DFT results

- gas-phase conversion of VCl₄ to V(NH₂NH)Cl₃ via protonolysis by N₂H₄ with release of HCl: ωB97M-V//ωB97X-D3(BJ) (remark: this method missed its lab check on transition metals' reaction enthalpies) ΔH_r(T = 298 K) -34.2 kJ mol⁻¹, Δ_rG(100 °C, 1 bar) -31.3 kJ mol⁻¹, Δ_rG(200 °C, 1 bar) -31.0 kJ mol⁻¹, Δ_rG(300 °C, 1 bar) -30.9 kJ mol⁻¹, Δ_rG(400 °C, 1 bar) -31.1 kJ mol⁻¹
- volume diffusion of Sb in fcc Rh: DFT-PBEsol (remark: the same calculation in r2SCAN missed its lab check) migration barrier of the Sb_Rh–V_Rh complex 2.10 eV
- clean Ir(111) surface, band of the bend of IrH bonded to 9 Ir (the lower in wavenumber of 2 such; one mode per cell) at the reacting site after the step GeH4 → GeH3* + H*, lateral cell size 1.0 nm²: rev-vdW-DF2 (remark: not checked against measurements; the product may have lower forms) IR intensity per cell with the field normal to the surface 0.0 km/mol
- aqueous Ge(OH)₃-OGe(OH)₃ + HF reaction (Ge–O cleavage, GeO₂ cluster model), microsolvated with 1 extra H2O, 1 mol·L⁻¹ etchant, associative (via adduct): ωB97M-V/SMD//B3LYP-D4 (remark: this method missed its lab check) relative Gibbs energy of TS4 (Ge-O bond breaking, 25 °C, separated reactants set to zero) 15.5 kJ mol⁻¹, free energy of the product complex with respect to the isolated reactants at 25 °C 7.5 kJ mol⁻¹
- monoclinic HfO2 (P21/c), F on O's site next to Ti on Hf's site, on the O site with 3 Hf neighbours at a mean 2.08 Å, net spin 1 μB at charge 0 and 2 μB at charge -1: DFT-HSE06 (remark: such energies were too low in their lab check) Franck-Condon photoionization energy for electron release from charge -1 1.76 eV
- gaseous TeCl(NiPr2), name: chloro(diisopropylamido)tellurium: ωB97M-V//ωB97X-D3(BJ) (remark: the ion is at best metastable) energy of the relaxed cation relative to the cation at the neutral geometry -0.46 eV
- EtOH adsorbed on bare WC(0001), ending in W, molecularly adsorbed at 1.14 per nm²: vdW-DF2 shortest bond length between an O atom of the adsorbate and an W atom of the surface 2.35 Å
- interstitial H in amorphous In-Sn-Zn oxide (In:Sn:Zn = 1:1:1), 150-atom sample no. 3, Fermi level at the conduction band minimum, against ½H2: DFT-r2SCAN (remark: a learned potential made the glass; the activation energy is too high, to judge by measurements on In-Ga-Zn oxides) formation plus migration energy for long-range diffusion, from the lowest-energy site, charge state +1 -0.30 eV
- V_O–H complex near the a-Al₂O₃/a-SiO₂ interface, depth in a-Al₂O₃ = 2.6 Å, relative to interface 1: DFT-HSE06 (remark: one site in one model; the glass itself may hold the carrier; includes a wider rearrangement of the stack; an unsure charge correction; this method missed its lab check) +1/-1 trap level above the valence band edge of amorphous Al₂O₃ 4.62 eV
- non-polar orthorhombic (Pbcn) HfO2 with Se on 3.12% of the anion sites, stress-free, Hf32O62Se2 cell: DFT-r2SCAN (remark: not checked against measurements) energy difference from the polar Pca2_1 phase, E − E(Pca2_1) -29.8 meV per formula unit
- beta-Si₃N₄, Rh interstitial (Rhᵢ), charge +2, spin 1/2, about Ci symmetry, nucleus: N with 3 Si at 1.75 to 1.76 Å and 1 Rh at 2.49 Å, 2.49 Å from the atom with the most spin, mean of 2 alike: DFT-HSE06 p contribution to the site's PAW-sphere spin magnetisation 0.066 electrons
- GaN, Mg–Cd complex (MgGa–CdGa), charge -1, spin 1/2, about Cs symmetry, nucleus: Cd with 4 N at 2.14 to 2.25 Å, part of the defect, 2.25 Å from the atom with the most spin: DD-PBE0 on HSE06 geometries (remark: the isotropic part lacks core polarization) isotropic hyperfine parameter a(¹¹¹Cd) 366 MHz, axial part (A∥ − a_iso)/2 of the cadmium-111 hyperfine interaction -50.4 MHz
- hydroxylated hexagonal La2O3(0001), with 10.0 OH per nm², O atom (bonded to Mo, and to La of the surface) of intact adsorbed MoO2Cl2, coverage 0.83 per nm²: PBEsol ΔSCF on r²SCAN+rVV10 geometries (remark: its lab check passed, but had no case like this; one of several forms of this termination; the surface is metastable, as it has a lower form; partly dissociated, with a bond stretched by over 18%; the substrate's O line converged slowly; a bond of the surface opens; a little less sure, as it converged slowly) O 1s chemical shift referenced to the substrate's own O 1s line 1.92 eV
- Ge-site vacancy close to the SiO₂/Si₀.₂₅Ge₀.₇₅(001) interface with relaxed Si₀.₂₅Ge₀.₇₅, distance into Si₀.₂₅Ge₀.₇₅ from interface 2: 3.3 Å, first coordination shell of 3 Ge and 1 Si: DFT-HSE06 (remark: one site in one model; this method missed its lab check) isotropic hyperfine coupling constant A_iso of the 29Si nucleus with the most spin density, charge state -1 -317.3 MHz
- amorphous Al₂O₃ on an amorphous InGaZnO₄ substrate, In atom (bonded to 4 O at 2.08 to 2.29 Å and 1 In at 3.00 Å; 2.0 Å from the defect's centre; 6.0 Å into the amorphous InGaZnO4 from the other interface) at an O vacancy (charge 0; 6.4 Å into the amorphous InGaZnO4 from the interface) in a stack: HSE06 ΔSCF (remark: atoms' shifts narrowly missed their lab check; one small model of the interface) In 3d core-level shift with respect to the mean binding energy in the interior of a-InGaZnO₄ without the defect -0.40 eV
- bare amorphous Al2O3, etch step (*Cl)(*O)(*OH)2AlCl2 → the surface without it + AlCl3(g) (AlCl3 leaving; once the site has reacted with 3 HCl), at the Al that starts bonded to O at 1.87, O at 1.94, O at 1.99, Cl at 2.25, Cl at 2.35 and Cl at 2.43 Å, whose 1.94 Å bond breaks, whose 1.87 Å bond breaks, whose 1.99 Å bond breaks, 1.11 nm² cell: r²SCAN+rVV10 (remark: not checked against measurements; one patch of a glass that a learned potential made) reaction energy ΔE with the products at infinite separation 2.71 eV, E_des of the gaseous product 2.49 eV